[PET-OMat-S (machine-learned potential)] CuAg4Mg5 (space group P4/mmm): arithmetic mean of the Voigt and Reuss shear moduli = 29.06 GPa, Hill Young's modulus EH = 75.56 GPa, c11 = 82.25 GPa, c12 = 51.56 GPa, c13 = 55.27 GPa, c33 = 78.11 GPa
[PET-OMat-S (machine-learned potential)] CdAg2GeTeS3 (space group P1): arithmetic mean of the Voigt and Reuss shear moduli = 14.78 GPa, Hill Young's modulus EH = 39.91 GPa, maximum zone-centre phonon frequency ω_max of the modelled cell = 330.1 cm^-1, E_mix (ref. Ag2CdGeTe4 and Ag2CdGeS4, both I-4) = 18.79 meV atom⁻¹, Voigt-Reuss-Hill Poisson ratio ν_VRH = 0.350, vL (polycrystal) = 3.570 km/s
[DFT-PBEsol] SnIn2Se3 (space group P21/m): arithmetic mean of the Voigt and Reuss shear moduli = 11.98 GPa, Hill Young's modulus EH = 30.72 GPa, Voigt-Reuss-Hill Poisson ratio ν_VRH = 0.282
[DFT-PBEsol] CaO2 (space group Immm): arithmetic mean of the Voigt and Reuss shear moduli = 41.92 GPa, Hill Young's modulus EH = 110.3 GPa, Voigt-Reuss-Hill Poisson ratio ν_VRH = 0.315, vL (polycrystal) = 6.974 km/s, transverse elastic wave velocity in the polycrystal = 3.623 km/s, Debye temperature from elastic constants = 520.3 K
[PET-OMat-S (machine-learned potential)] Pt7Co (space group Fm-3m): arithmetic mean of the Voigt and Reuss shear moduli = 62.99 GPa, Hill Young's modulus EH = 172.6 GPa, c11 = 276.9 GPa, c12 = 194.4 GPa, c44 = 83.70 GPa, maximum zone-centre phonon frequency ω_max of the modelled cell = 193.8 cm^-1
[MACE-MPA-0 (machine-learned potential)] Fe4Co6AlGa (space group C2/m): arithmetic mean of the Voigt and Reuss shear moduli = 96.83 GPa, Hill Young's modulus EH = 249.0 GPa, maximum zone-centre phonon frequency ω_max of the modelled cell = 343.8 cm^-1, E_mix (ref. Fe2Co3Al and Fe2Co3Ga, both Cmmm) = 0.913 meV atom⁻¹, Voigt-Reuss-Hill Poisson ratio ν_VRH = 0.286, vL (polycrystal) = 6.372 km/s
[PET-OMat-S (machine-learned potential)] ScVFe2 (space group P4/mmm): arithmetic mean of the Voigt and Reuss shear moduli = 73.55 GPa, Hill Young's modulus EH = 190.4 GPa, c11 = 303.6 GPa, c12 = 71.79 GPa, c13 = 94.94 GPa, c33 = 257.0 GPa
[DFT-r2SCAN] Au4Ti (space group I4/m): arithmetic mean of the Voigt and Reuss shear moduli = 41.42 GPa, Hill Young's modulus EH = 114.5 GPa, c11 = 201.2 GPa, c12 = 130.0 GPa, c13 = 153.7 GPa, c33 = 191.5 GPa
[MEAM (force field)] Pt8Mo (space group I4/mmm): arithmetic mean of the Voigt and Reuss shear moduli = 67.89 GPa, Hill Young's modulus EH = 188.8 GPa, c11 = 411.1 GPa, c12 = 211.7 GPa, c13 = 248.7 GPa, c33 = 345.5 GPa
[PET-MAD-S 1.6 (machine-learned potential)] Sn4Au3Ag3Sb4 (space group P-1): arithmetic mean of the Voigt and Reuss shear moduli = 15.10 GPa, Hill Young's modulus EH = 42.03 GPa, maximum zone-centre phonon frequency ω_max of the modelled cell = 165.0 cm^-1, Voigt-Reuss-Hill Poisson ratio ν_VRH = 0.392, vL (polycrystal) = 3.063 km/s, transverse elastic wave velocity in the polycrystal = 1.292 km/s
[MACE-MPA-0 (machine-learned potential)] La3Ba3AsP2Se3 (space group Cm): arithmetic mean of the Voigt and Reuss shear moduli = 30.50 GPa, Hill Young's modulus EH = 76.46 GPa, maximum zone-centre phonon frequency ω_max of the modelled cell = 210.3 cm^-1, E_mix (ref. BaLaPSe and BaLaAsSe, both R3m) = -0.123 meV atom⁻¹, Voigt-Reuss-Hill Poisson ratio ν_VRH = 0.253, vL (polycrystal) = 4.256 km/s
[PET-OMAD-S (machine-learned potential)] ordered BaIn2.5Al1.5 (space group P-4m2): arithmetic mean of the Voigt and Reuss shear moduli = 10.15 GPa, Hill Young's modulus EH = 28.24 GPa, c11 = 58.89 GPa, c12 = 31.91 GPa, c13 = 33.48 GPa, c33 = 76.89 GPa
[EAM (force field)] Ni2Co5Fe (space group I4/mmm): arithmetic mean of the Voigt and Reuss shear moduli = 61.60 GPa, Hill Young's modulus EH = 164.9 GPa, c11 = 209.1 GPa, c12 = 149.2 GPa, c13 = 153.8 GPa, c33 = 202.8 GPa
[PET-OMat-S (machine-learned potential)] RuFe3Sc2C2P2 (space group Cm): arithmetic mean of the Voigt and Reuss shear moduli = 85.44 GPa, Hill Young's modulus EH = 225.0 GPa, maximum zone-centre phonon frequency ω_max of the modelled cell = 973.0 cm^-1, E_mix (ref. ScFe2CP and ScRu2CP, both Cmcm) = 15.59 meV atom⁻¹, Voigt-Reuss-Hill Poisson ratio ν_VRH = 0.317, vL (polycrystal) = 7.285 km/s
[PET-OMat-S (machine-learned potential)] MnY2Se3S (space group R-3m): arithmetic mean of the Voigt and Reuss shear moduli = 18.53 GPa, Hill Young's modulus EH = 49.98 GPa, maximum zone-centre phonon frequency ω_max of the modelled cell = 270.5 cm^-1, E_mix (ref. Y2MnS4 and Y2MnSe4, both Fd-3m) = 3.189 meV atom⁻¹, Voigt-Reuss-Hill Poisson ratio ν_VRH = 0.349, vL (polycrystal) = 4.246 km/s
[PET-MAD-S 1.6 (machine-learned potential)] Au3Pd5 (space group Cmmm): arithmetic mean of the Voigt and Reuss shear moduli = 36.79 GPa, Hill Young's modulus EH = 102.0 GPa, maximum zone-centre phonon frequency ω_max of the modelled cell = 188.4 cm^-1, Voigt-Reuss-Hill Poisson ratio ν_VRH = 0.387, vL (polycrystal) = 3.698 km/s, transverse elastic wave velocity in the polycrystal = 1.588 km/s
[MACE-MPA-0 (machine-learned potential)] Al4Ag3Cu3Co4 (space group P-1): arithmetic mean of the Voigt and Reuss shear moduli = 46.90 GPa, Hill Young's modulus EH = 124.6 GPa, maximum zone-centre phonon frequency ω_max of the modelled cell = 352.1 cm^-1, Voigt-Reuss-Hill Poisson ratio ν_VRH = 0.329, vL (polycrystal) = 4.918 km/s, transverse elastic wave velocity in the polycrystal = 2.484 km/s
[DFT-PBEsol] CoLiNa2H6 (space group Fm-3m): arithmetic mean of the Voigt and Reuss shear moduli = 36.55 GPa, Hill Young's modulus EH = 85.82 GPa, c11 = 83.94 GPa, c12 = 23.84 GPa, c44 = 41.66 GPa
[MACE-MPA-0 (machine-learned potential)] AuV8 (space group I4/mmm): arithmetic mean of the Voigt and Reuss shear moduli = 49.54 GPa, Hill Young's modulus EH = 135.3 GPa, c11 = 244.6 GPa, c12 = 129.4 GPa, c13 = 129.0 GPa, c33 = 251.6 GPa
[SevenNet-l3i5 (machine-learned potential)] Ni8PtPd2CoB4 (space group Cm): arithmetic mean of the Voigt and Reuss shear moduli = 65.49 GPa, Hill Young's modulus EH = 178.4 GPa, maximum zone-centre phonon frequency ω_max of the modelled cell = 619.2 cm^-1, E_mix (ref. PdPtNi4B2 and CoPdNi4B2, both Amm2) = -2.228 meV atom⁻¹, Voigt-Reuss-Hill Poisson ratio ν_VRH = 0.362, vL (polycrystal) = 5.513 km/s
[SevenNet-l3i5 (machine-learned potential)] KNa3Ag2SbBi (space group Pm): arithmetic mean of the Voigt and Reuss shear moduli = 8.17 GPa, Hill Young's modulus EH = 21.85 GPa, maximum zone-centre phonon frequency ω_max of the modelled cell = 181.7 cm^-1, E_mix (ref. Na4Ag2SbBi and K4Ag2SbBi, both Amm2) = 17.17 meV atom⁻¹, Voigt-Reuss-Hill Poisson ratio ν_VRH = 0.338, vL (polycrystal) = 2.706 km/s
[PET-OMat-S (machine-learned potential)] Mo3KTe3 (space group P63/m): arithmetic mean of the Voigt and Reuss shear moduli = 16.16 GPa, Hill Young's modulus EH = 39.97 GPa, c11 = 29.37 GPa, c12 = 10.55 GPa, c13 = 9.52 GPa, c33 = 163.3 GPa
[PET-OMat-S (machine-learned potential)] Sn2PbSe2Te (space group P3m1): arithmetic mean of the Voigt and Reuss shear moduli = 10.08 GPa, Hill Young's modulus EH = 27.29 GPa, c11 = 61.15 GPa, c12 = 21.81 GPa, c13 = 23.62 GPa, c33 = 32.52 GPa
[rVV10] MnMg2I6 (space group P-31m): arithmetic mean of the Voigt and Reuss shear moduli = 10.45 GPa, Hill Young's modulus EH = 26.80 GPa, c11 = 47.58 GPa, c12 = 16.23 GPa, c13 = 9.56 GPa, c33 = 27.45 GPa